DFT results

titanium vanadium oxide (TiVO2) [No. 166]
functional: DFT-r2SCAN
largest local moment: 0.65 μB
magnetization: 0.02 T
abs(P(E_F)): 7 %
energy of the lowest non-ferromagnetic order relative to the ferromagnetic state: -10 meV per magnetic atom

lutetium vanadium tungsten oxide (LuVWO6) [No. 33]
functional: r²SCAN+U
largest local moment: 1.48 μB
magnetization: 0.23 T
energy of the lowest non-ferromagnetic order relative to the ferromagnetic state: 2 meV per magnetic atom

GdMnNi4 intermetallic [No. 216]
functional: DFT-r2SCAN
largest local moment: 7.10 μB
magnetization: 0.20 T
abs(P(E_F)): 74 %
energy of the lowest non-ferromagnetic order relative to the ferromagnetic state: -42 meV per magnetic atom

titanium nitride (Ti3N2) [No. 164]
functional: DFT-r2SCAN
remark: the magnetic order is undecided
largest local moment: 0.17 μB
magnetization: 0.12 T
abs(P(E_F)): 2 %